Relaxed structures from a DFT study of S on C's site at the 30° Shockley partial in C (Fd-3m)

They can include metastable forms and reference structures, such as a clean host or a free molecule. Learned potentials proposed many of the starting structures, and made any amorphous part.

The defect in the perfect supercell (C575S, charge -2), relaxed in r2SCAN with forces of up to 0.13 eV/Å left:
576
Lattice="13.0796 -12.3316 0 13.0796 12.3316 0 0 0 10.0687" pbc="T T T"
C 14.531 -10.278 -0.001
C 14.533 -8.736 0
C 15.985 -8.224 0.001
C 15.988 -6.682 0.002
C 17.439 -6.17 0.006
C 17.427 -4.623 0.009
C 5.812 -4.108 0
C 18.876 -4.115 0.001
C 5.812 -2.569 0.001
C 10.174 -2.571 0
C 2.903 -2.056 0.001
C 7.266 -2.056 0.001
C 11.628 -2.058 0
C 2.903 -0.516 0
C 7.266 -0.517 0.002
C 11.629 -0.52 0.002
C 4.356 -0.003 0.002
C 8.721 -0.006 0.004
C 13.082 -0.004 0
C 4.357 1.536 0.003
C 8.722 1.532 0.007
C 13.083 1.536 0.003
C 5.812 2.047 0.004
C 10.179 2.041 0.009
C 14.534 2.054 0.001
C 5.812 3.583 0.007
C 10.184 3.573 0.018
C 14.535 3.595 0.003
C 7.266 4.091 0.015
C 11.634 4.096 0.012
C 15.986 4.113 0.001
C 7.276 5.619 0.027
C 11.637 5.634 0.016
C 15.987 5.654 0.002
C 13.085 6.158 0.009
C 17.439 6.17 0
C 13.084 7.701 0.008
C 17.439 7.71 0
C 10.204 8.16 0.049
C 14.533 8.219 0.003
C 14.528 9.761 0.001
C 8.762 6.048 0.08
C 8.84 7.482 0.189
C 21.087 -2.591 1.208
C 18.169 -2.053 1.243
C 22.523 -2.064 1.241
C 18.165 -0.507 1.248
C 22.522 -0.514 1.243
C 19.615 0.023 1.247
C 23.974 -0.001 1.249
C 12.351 -10.275 1.255
C 12.354 -8.733 1.256
C 16.712 -8.739 1.261
C 9.447 -8.215 1.254
C 13.807 -8.221 1.257
C 9.447 -6.675 1.256
C 13.808 -6.679 1.258
C 18.167 -6.689 1.265
C 6.54 -6.16 1.256
C 10.901 -6.163 1.256
C 15.26 -6.167 1.259
C 6.54 -4.621 1.258
C 10.901 -4.624 1.257
C 15.256 -4.625 1.261
C 19.633 -4.644 1.257
C 21.1 -4.172 1.298
C 7.993 -4.109 1.258
C 12.354 -4.112 1.257
C 16.706 -4.111 1.261
C 3.631 -2.569 1.259
C 7.993 -2.57 1.259
C 12.354 -2.571 1.258
C 16.714 -2.567 1.252
C 5.085 -2.056 1.259
C 9.447 -2.058 1.259
C 13.808 -2.057 1.257
C 0.722 -0.516 1.256
C 5.084 -0.516 1.26
C 9.448 -0.519 1.262
C 13.807 -0.517 1.258
C 2.176 -0.002 1.258
C 6.539 -0.005 1.262
C 10.903 -0.009 1.262
C 15.261 0 1.256
C 2.178 1.54 1.258
C 6.54 1.532 1.265
C 10.904 1.528 1.267
C 15.26 1.542 1.258
C 23.978 1.545 1.252
C 19.615 1.558 1.253
C 7.995 2.04 1.269
C 12.358 2.046 1.265
C 3.631 2.051 1.26
C 16.712 2.06 1.255
C 21.071 2.067 1.251
C 7.998 3.575 1.276
C 12.359 3.585 1.269
C 16.713 3.601 1.257
C 21.072 3.606 1.254
C 5.087 4.104 1.264
C 9.467 4.059 1.297
C 13.811 4.105 1.264
C 18.165 4.119 1.255
C 9.474 5.567 1.311
C 13.812 5.648 1.266
C 18.166 5.658 1.257
C 6.547 6.147 1.269
C 10.922 6.131 1.289
C 15.262 6.165 1.262
C 10.939 7.681 1.294
C 15.262 7.707 1.262
C 12.37 8.209 1.276
C 16.713 8.223 1.26
C 12.347 9.757 1.257
C 13.801 10.274 1.258
C 13.078 -10.79 2.514
C 14.531 -10.277 2.516
C 10.173 -8.731 2.512
C 14.533 -8.736 2.516
C 11.626 -8.219 2.514
C 15.986 -8.223 2.518
C 7.266 -6.673 2.514
C 11.627 -6.678 2.515
C 15.988 -6.681 2.518
C 8.72 -6.162 2.515
C 13.081 -6.165 2.515
C 17.442 -6.17 2.519
C 8.72 -4.622 2.516
C 13.079 -4.625 2.516
C 17.443 -4.628 2.516
C 5.813 -4.108 2.517
C 10.173 -4.11 2.516
C 14.531 -4.112 2.516
C 18.9 -4.117 2.512
C 5.812 -2.568 2.518
C 10.174 -2.571 2.517
C 14.534 -2.57 2.514
C 18.898 -2.573 2.5
C 23.251 -2.577 2.508
C 2.904 -2.055 2.518
C 7.266 -2.057 2.519
C 11.628 -2.059 2.517
C 15.988 -2.055 2.511
C 20.349 -2.064 2.488
C 2.904 -0.515 2.517
C 7.266 -0.518 2.52
C 11.629 -0.521 2.52
C 15.987 -0.513 2.512
C 20.346 -0.512 2.497
C 24.702 -0.515 2.51
C 4.358 -0.002 2.519
C 8.721 -0.007 2.522
C 13.082 -0.005 2.518
C 17.439 0.004 2.508
C 21.797 0.002 2.501
C 26.155 -0.001 2.514
C 4.359 1.539 2.52
C 8.723 1.528 2.527
C 13.083 1.534 2.521
C 17.439 1.547 2.511
C 21.798 1.547 2.507
C 5.813 2.05 2.522
C 10.182 2.033 2.534
C 14.534 2.053 2.518
C 18.89 2.069 2.51
C 23.251 2.059 2.51
C 5.815 3.589 2.524
C 10.186 3.561 2.542
C 14.536 3.594 2.52
C 18.891 3.607 2.513
C 7.271 4.097 2.53
C 11.636 4.09 2.534
C 15.987 4.114 2.517
C 20.345 4.12 2.512
C 7.273 5.635 2.533
C 11.641 5.632 2.537
C 15.988 5.654 2.519
C 13.089 6.158 2.529
C 17.44 6.171 2.517
C 13.093 7.703 2.528
C 17.44 7.711 2.518
C 10.185 8.206 2.533
C 14.54 8.22 2.525
C 14.532 9.762 2.519
C 11.623 10.271 2.513
C 8.734 6.132 2.55
C 8.733 7.682 2.558
C 12.352 -10.275 3.771
C 12.353 -8.733 3.772
C 16.713 -8.737 3.778
C 9.446 -8.216 3.77
C 13.807 -8.22 3.774
C 9.447 -6.676 3.772
C 13.807 -6.68 3.774
C 18.168 -6.683 3.781
C 6.54 -6.159 3.773
C 10.9 -6.164 3.773
C 15.26 -6.167 3.775
C 6.54 -4.62 3.775
C 10.9 -4.624 3.774
C 15.26 -4.625 3.773
C 19.623 -4.628 3.781
C 7.993 -4.109 3.775
C 12.351 -4.112 3.774
C 16.716 -4.111 3.773
C 21.08 -4.119 3.79
C 3.633 -2.568 3.777
C 7.993 -2.57 3.776
C 12.354 -2.572 3.775
C 16.714 -2.569 3.769
C 21.073 -2.569 3.758
C 5.086 -2.055 3.777
C 9.447 -2.058 3.778
C 13.806 -2.057 3.773
C 18.168 -2.054 3.763
C 22.525 -2.056 3.765
C 0.724 -0.514 3.774
C 5.086 -0.515 3.777
C 9.448 -0.521 3.78
C 13.807 -0.517 3.775
C 18.166 -0.51 3.764
C 22.524 -0.511 3.763
C 2.178 0 3.776
C 6.539 -0.003 3.779
C 10.903 -0.01 3.782
C 15.259 0.001 3.772
C 19.619 0.007 3.756
C 23.977 0.002 3.768
C 2.179 1.541 3.776
C 6.54 1.537 3.781
C 10.905 1.525 3.787
C 15.26 1.542 3.774
C 23.978 1.545 3.769
C 19.617 1.553 3.761
C 7.995 2.046 3.785
C 12.358 2.045 3.783
C 3.632 2.054 3.777
C 16.712 2.061 3.77
C 21.072 2.065 3.764
C 7.997 3.585 3.79
C 12.36 3.584 3.787
C 16.713 3.603 3.773
C 21.072 3.605 3.768
C 5.088 4.107 3.781
C 9.454 4.091 3.796
C 13.811 4.106 3.782
C 18.164 4.122 3.77
C 9.454 5.634 3.801
C 13.813 5.648 3.784
C 18.165 5.66 3.773
C 6.544 6.16 3.786
C 10.907 6.155 3.792
C 15.264 6.166 3.78
C 10.906 7.701 3.788
C 15.266 7.709 3.78
C 12.36 8.218 3.784
C 16.715 8.223 3.778
C 12.354 9.761 3.776
C 13.805 10.275 3.776
C 13.078 -12.33 5.031
C 13.079 -10.788 5.031
C 14.532 -10.277 5.033
C 10.174 -8.729 5.028
C 14.533 -8.734 5.033
C 11.627 -8.218 5.03
C 15.987 -8.222 5.035
C 7.266 -6.672 5.03
C 11.627 -6.677 5.031
C 15.987 -6.68 5.035
C 8.72 -6.161 5.031
C 13.08 -6.165 5.032
C 17.441 -6.167 5.038
C 8.72 -4.622 5.033
C 13.078 -4.625 5.031
C 17.439 -4.623 5.034
C 5.813 -4.108 5.035
C 10.174 -4.111 5.033
C 14.531 -4.111 5.031
C 18.895 -4.109 5.037
C 5.812 -2.568 5.035
C 10.174 -2.571 5.035
C 14.532 -2.57 5.03
C 18.891 -2.564 5.024
C 23.252 -2.564 5.029
C 2.906 -2.055 5.035
C 7.266 -2.056 5.036
C 11.628 -2.06 5.035
C 15.984 -2.054 5.026
C 20.345 -2.043 5.011
C 2.905 -0.514 5.035
C 7.266 -0.517 5.038
C 11.629 -0.522 5.037
C 15.984 -0.51 5.027
C 20.341 -0.495 5.012
C 24.704 -0.511 5.028
C 4.359 -0.001 5.036
C 8.721 -0.006 5.039
C 13.082 -0.005 5.035
C 17.435 0.009 5.021
C 21.797 0.012 5.019
C 4.359 1.54 5.037
C 8.721 1.534 5.042
C 13.083 1.535 5.038
C 17.436 1.551 5.024
C 21.797 1.554 5.022
C 10.178 2.044 5.044
C 5.814 2.053 5.039
C 14.535 2.054 5.035
C 18.888 2.077 5.018
C 23.252 2.062 5.026
C 5.814 3.595 5.041
C 10.178 3.582 5.048
C 14.536 3.596 5.037
C 18.889 3.612 5.023
C 7.269 4.105 5.045
C 11.632 4.101 5.044
C 15.987 4.114 5.034
C 20.345 4.122 5.026
C 7.27 5.649 5.047
C 11.632 5.645 5.047
C 15.988 5.654 5.036
C 13.085 6.162 5.042
C 17.44 6.171 5.034
C 8.721 7.711 5.048
C 13.088 7.707 5.04
C 17.441 7.711 5.035
C 10.18 8.221 5.043
C 14.538 8.221 5.037
C 14.533 9.763 5.035
C 11.625 10.278 5.031
C 8.725 6.16 5.053
C 12.353 -10.272 6.288
C 12.355 -8.732 6.29
C 16.714 -8.736 6.296
C 9.447 -8.212 6.287
C 13.807 -8.22 6.291
C 9.448 -6.674 6.289
C 13.808 -6.679 6.291
C 18.166 -6.68 6.298
C 6.54 -6.16 6.29
C 10.901 -6.163 6.29
C 15.259 -6.165 6.292
C 6.54 -4.621 6.292
C 10.901 -4.624 6.291
C 15.256 -4.623 6.287
C 19.621 -4.622 6.303
C 7.994 -4.109 6.292
C 12.354 -4.111 6.291
C 16.701 -4.107 6.284
C 21.07 -4.098 6.298
C 3.632 -2.568 6.294
C 7.994 -2.57 6.294
C 12.354 -2.571 6.292
C 16.706 -2.563 6.282
C 21.066 -2.537 6.271
C 5.085 -2.055 6.294
C 9.447 -2.058 6.294
C 13.806 -2.057 6.29
C 18.155 -2.042 6.278
C 22.522 -2.039 6.28
C 0.726 -0.513 6.292
C 5.086 -0.515 6.295
C 9.448 -0.519 6.296
C 13.807 -0.516 6.292
C 18.158 -0.495 6.276
C 22.523 -0.495 6.278
C 2.178 0 6.292
C 6.539 -0.002 6.296
C 10.902 -0.007 6.297
C 15.259 0.002 6.288
C 23.977 0.009 6.285
C 19.604 0.052 6.257
C 2.18 1.541 6.292
C 6.54 1.538 6.297
C 10.903 1.532 6.299
C 15.26 1.543 6.29
C 23.98 1.55 6.286
C 19.609 1.576 6.267
C 12.356 2.049 6.297
C 3.632 2.054 6.295
C 7.994 2.051 6.3
C 16.711 2.063 6.287
C 21.069 2.078 6.276
C 7.995 3.593 6.304
C 12.357 3.589 6.3
C 16.712 3.602 6.29
C 21.072 3.611 6.282
C 5.087 4.11 6.298
C 9.451 4.101 6.306
C 13.809 4.108 6.297
C 18.164 4.121 6.287
C 9.453 5.64 6.311
C 13.81 5.649 6.298
C 18.166 5.659 6.29
C 6.543 6.169 6.306
C 10.907 6.161 6.304
C 15.261 6.167 6.296
C 10.921 7.707 6.294
C 15.261 7.708 6.296
C 12.362 8.22 6.294
C 16.713 8.223 6.294
C 12.351 9.764 6.293
C 13.804 10.277 6.293
C 13.077 -12.329 7.548
C 13.08 -10.787 7.548
C 10.175 -8.725 7.545
C 11.629 -8.215 7.548
C 7.267 -6.673 7.548
C 11.629 -6.676 7.549
C 8.721 -6.161 7.549
C 13.082 -6.164 7.55
C 13.081 -4.624 7.549
C 17.428 -4.616 7.543
C 14.532 -4.11 7.548
C 14.532 -2.569 7.548
C 23.239 -2.551 7.542
C 18.878 -2.535 7.531
C 15.984 -2.052 7.546
C 20.303 -1.936 7.478
C 15.985 -0.509 7.546
C 24.704 -0.505 7.546
C 20.316 -0.434 7.494
C 17.435 0.012 7.54
C 21.794 0.044 7.526
C 17.436 1.554 7.543
C 21.798 1.568 7.535
C 18.887 2.077 7.538
C 23.254 2.07 7.542
C 18.889 3.611 7.544
C 20.345 4.121 7.545
C 8.771 7.691 7.509
C 11.62 10.282 7.547
C 14.532 -10.276 7.55
C 14.534 -8.734 7.551
C 15.986 -8.223 7.552
C 15.986 -6.68 7.551
C 17.439 -6.166 7.554
C 8.721 -4.622 7.55
C 5.813 -4.108 7.551
C 10.174 -4.11 7.551
C 18.876 -4.11 7.553
C 5.813 -2.568 7.552
C 10.174 -2.571 7.552
C 2.904 -2.055 7.552
C 7.266 -2.056 7.553
C 11.628 -2.059 7.551
C 2.904 -0.515 7.552
C 7.266 -0.517 7.554
C 11.628 -0.519 7.553
C 4.358 -0.002 7.553
C 8.721 -0.005 7.555
C 13.082 -0.004 7.552
C 4.359 1.539 7.553
C 8.722 1.535 7.558
C 13.082 1.537 7.554
C 10.177 2.045 7.558
C 5.813 2.052 7.556
C 14.534 2.055 7.552
C 5.812 3.593 7.558
C 10.179 3.583 7.562
C 14.535 3.596 7.554
C 7.269 4.109 7.563
C 11.632 4.102 7.56
C 15.986 4.113 7.551
C 11.632 5.643 7.563
C 7.268 5.655 7.565
C 15.987 5.654 7.553
C 8.726 6.152 7.571
C 13.082 6.162 7.558
C 17.439 6.17 7.551
C 13.081 7.705 7.558
C 17.439 7.71 7.552
C 10.191 8.224 7.555
C 14.532 8.22 7.555
C 14.529 9.762 7.553
C 21.009 -2.286 8.684
C 12.355 -10.267 8.806
C 12.357 -8.728 8.807
C 16.711 -8.743 8.812
C 9.447 -8.213 8.805
C 13.809 -8.218 8.809
C 9.448 -6.675 8.807
C 13.809 -6.678 8.809
C 18.164 -6.694 8.819
C 6.54 -6.16 8.808
C 10.902 -6.163 8.808
C 15.262 -6.165 8.809
C 19.606 -6.173 8.819
C 19.48 -4.672 8.809
C 6.54 -4.622 8.809
C 10.901 -4.624 8.809
C 15.26 -4.622 8.808
C 7.994 -4.109 8.809
C 12.355 -4.111 8.808
C 16.709 -4.106 8.809
C 3.631 -2.569 8.811
C 7.994 -2.57 8.811
C 12.355 -2.571 8.809
C 16.709 -2.563 8.802
C 5.085 -2.055 8.811
C 9.447 -2.058 8.811
C 13.807 -2.057 8.808
C 18.161 -2.039 8.793
C 22.507 -1.983 8.773
C 0.721 -0.515 8.808
C 5.085 -0.516 8.811
C 9.448 -0.518 8.813
C 13.808 -0.515 8.809
C 18.161 -0.496 8.796
C 22.535 -0.459 8.79
C 2.175 -0.002 8.81
C 6.539 -0.003 8.813
C 10.902 -0.006 8.812
C 15.259 0.002 8.806
C 19.607 0.041 8.787
C 23.982 0.026 8.8
C 2.177 1.538 8.81
C 6.54 1.537 8.815
C 10.903 1.532 8.815
C 15.26 1.543 8.808
C 19.611 1.567 8.797
C 23.985 1.557 8.803
C 7.994 2.048 8.816
C 12.357 2.048 8.814
C 3.63 2.051 8.812
C 16.712 2.062 8.806
C 21.07 2.072 8.799
C 7.995 3.587 8.82
C 12.358 3.589 8.817
C 16.712 3.602 8.808
C 21.072 3.608 8.803
C 5.081 4.096 8.816
C 9.456 4.089 8.822
C 13.809 4.107 8.814
C 18.165 4.12 8.806
C 9.463 5.618 8.837
C 13.809 5.648 8.816
C 18.166 5.658 8.809
C 10.909 6.147 8.826
C 15.261 6.166 8.812
C 10.902 7.686 8.829
C 15.26 7.707 8.813
C 12.352 8.213 8.817
C 16.712 8.222 8.811
C 12.343 9.758 8.809
C 13.799 10.274 8.81
S 21.227 -3.952 8.982
C 18.895 -2.557 10.045
C 20.326 -1.99 10.026
C 13.078 -10.789 10.066
C 10.175 -8.728 10.065
C 11.628 -8.216 10.065
C 7.266 -6.674 10.066
C 11.629 -6.677 10.066
C 8.72 -6.162 10.066
C 13.082 -6.164 10.068
C 8.721 -4.622 10.067
C 13.081 -4.624 10.068
C 10.174 -4.11 10.068
C 14.533 -4.11 10.067
C 14.535 -2.57 10.066
C 23.216 -2.588 10.056
C 15.986 -2.053 10.063
C 15.986 -0.511 10.064
C 20.332 -0.464 10.059
C 24.698 -0.514 10.062
C 17.437 0.009 10.061
C 21.796 0.025 10.055
C 26.153 -0.002 10.065
C 17.438 1.55 10.064
C 21.798 1.557 10.06
C 18.889 2.071 10.061
C 23.254 2.067 10.062
C 18.89 3.608 10.065
C 20.345 4.12 10.064
C 11.611 10.269 10.063
